Simulation summary

Calculations on the gas-phase DI channel e⁻ + TaOI₂ → 2e⁻ + TaOI⁺ + I with B2GP-PLYP-D3(BJ)//ωB97X-D3(BJ) (remark: not checked against measurements) yield a thermochemical threshold energy at 0 K of 11.48 eV.
With B2GP-PLYP-D3(BJ)//ωB97X-D3(BJ), we obtain for the H⁻ + SbCl⁺ ion-pair channel of gas-phase SbHCl under electron impact (remark: not checked against measurements) a thermochemical threshold energy at 0 K of 10.26 eV.
With r2SCAN-D4//ωB97X-D3(BJ), we obtain for the gas-phase ion-pair formation e⁻ + BH(NMe3) → B(NMe3)⁺ + H⁻ + e⁻ (remark: not checked against measurements; a ground state's spin is unsure) a thermochemical threshold energy at 0 K of 8.22 eV.
With PBE0-D3(BJ)//ωB97X-D3(BJ), we obtain for the gas-phase dissociative ionization e⁻ + MgH(NEtMe) → MgH + NEtMe⁺ (rearranged) + 2 e⁻ (remark: not checked against measurements) a thermochemical threshold energy at 0 K of 8.04 eV.
With CCSD(T)//ωB97X-D3(BJ), we obtain for the gas-phase ion-pair formation e⁻ + BH2 → BH⁺ + H⁻ + e⁻ (remark: not checked against measurements) a thermochemical threshold energy at 0 K of 12.46 eV.
Calculations on the dissociative attachment process e + MoS₂ → S + MoS⁻ in the gas phase with PBE0-D3(BJ)//ωB97X-D3(BJ) (remark: not checked against measurements) yield a thermochemical threshold energy at 0 K of 2.98 eV.
With PBE0-D3(BJ)//ωB97X-D3(BJ), we obtain for the gas-phase dissociative ionization e⁻ + Cu(vtms) → Cu⁺ + SiMe3(vinyl) + 2 e⁻ (vtms: vinyltrimethylsilane) (remark: not checked against measurements) a thermochemical threshold energy at 0 K of 8.39 eV.
With PBE0-D3(BJ)//ωB97X-D3(BJ), we obtain for the dissociative attachment process e + VBr₄ → Br + VBr₃⁻ in the gas phase (remark: not checked against measurements) a thermochemical threshold energy at 0 K of -0.66 eV.
Calculations on the gas-phase dissociative electron attachment e⁻ + FeI2(CO)3 → FeI2(CO)2⁻ + CO with B2GP-PLYP-D3(BJ)//ωB97X-D3(BJ) (remark: not checked against measurements; a ground state's spin is unsure; spin-contaminated) yield a thermochemical threshold energy at 0 K of -2.40 eV.
With r2SCAN-D4//ωB97X-D3(BJ), we obtain for the polar dissociation of an isolated ZrCl₄(NH₃) molecule to ZrCl₄⁻ and NH₃⁺ by electron impact (remark: not checked against measurements) a thermochemical threshold energy at 0 K of 9.32 eV.
Calculations on the gas-phase dissociative electron attachment e⁻ + Zn(SiH3)2 → Zn(SiH3)⁻ + SiH3 with B2GP-PLYP-D3(BJ)//ωB97X-D3(BJ) (remark: not checked against measurements) yield a thermochemical threshold energy at 0 K of 1.57 eV.
Calculations on the gas-phase ion-pair formation e⁻ + AlMe(NCO) → AlMe⁺ + NCO⁻ + e⁻ with B2GP-PLYP-D3(BJ)//ωB97X-D3(BJ) (remark: not checked against measurements) yield a thermochemical threshold energy at 0 K of 8.00 eV.
Calculations on the gas-phase dissociative ionization e⁻ + n-C6H14 → CH3CHCH2CH2CH2CH3 + H⁺ + 2 e⁻ (parent molecule: hexane) with PBE0-D3(BJ)//ωB97X-D3(BJ) yield a thermochemical threshold energy at 0 K of 17.62 eV.
Calculations on the gas-phase ion-pair formation e⁻ + GaCl2(NH3) → GaCl2⁻ + NH3⁺ + e⁻ with ωB97M-V//ωB97X-D3(BJ) (remark: not checked against measurements) yield a thermochemical threshold energy at 0 K of 7.92 eV.
Calculations on the gas-phase DI channel e⁻ + SiFCl → 2e⁻ + SiF⁺ + Cl with PBE0-D3(BJ)//ωB97X-D3(BJ) (remark: not checked against measurements) yield a thermochemical threshold energy at 0 K of 12.12 eV.
With CCSD(T)//ωB97X-D3(BJ), we obtain for dissociative ionization of gaseous TiCl₂(OH)₂ by electron impact to give TiCl₂(OH) + OH⁺ + 2 e⁻ (remark: not checked against measurements; some of this molecule's thresholds have a large triples correction) a thermochemical threshold energy at 0 K of 17.44 eV.